When a sheet of Zr3SnS8 is calculated with HSEsol, the ionisation energy is 7.11 eV.
We ran HSEsol on a nanosheet of HfTi2Se6 (hafnium titanium selenide) (+2.4% uniaxial strain in its plane, at right angles to a shortest lattice vector, other dimensions held) (remark: doubtful: the step to a band edge, which was taken from another method's bands, may not hold here) and found that its ionisation energy is 5.45 eV.
When a sheet of CdI2 (+1% biaxial strain in its plane) is calculated with PBE, the ionisation energy is 6.47 eV.
When a nanosheet of SnO (tin oxide) is calculated with r²SCAN, the ionisation energy is 5.78 eV.
When a nanosheet of In5GaS6 (indium gallium sulfide) (on the lattice of In5GaSe6) is calculated with PBE (remark: doubtful), the ionisation energy is 6.16 eV.
When a nanosheet of Bi2P2SeS3Te2 is calculated with PBE (remark: doubtful), the ionisation energy is 5.44 eV.
We ran WC on a nanosheet of PtSSe (remark: doubtful) and found that its ionisation energy is 6.27 eV.
We ran PBE on a nanosheet of AuCl (gold chloride) and found that its ionisation energy is 5.82 eV.
When a nanosheet of CdCl2 (cadmium chloride) (+1% biaxial strain in its plane) is calculated with HSE06, the ionisation energy is 8.94 eV.
We ran HSE06 on a nanosheet of Zr2S3Se (+0.8% biaxial strain in its plane) and found that its ionisation energy is 7.31 eV.
When a nanosheet of GeSSe is calculated with LDA (remark: doubtful), the ionisation energy is 6.02 eV.
We ran PBEsol on a nanosheet of SnGeS2Se2 (remark: doubtful) and found that its ionisation energy is 6.22 eV.
When a nanosheet of GeSb2SeTe3 (+3% biaxial strain in its plane) is calculated with r²SCAN (remark: doubtful), the ionisation energy is 5.37 eV.
When a nanosheet of Ga4Te2SeS (+2% uniaxial strain along a shortest lattice vector) is calculated with HSE06@PBE (remark: doubtful), the ionisation energy is 5.98 eV.
We ran LDA on a nanosheet of AlSe (aluminum selenide) and found that its ionisation energy is 5.18 eV.
When a sheet of PbO is calculated with PBEsol, the ionisation energy is 4.69 eV.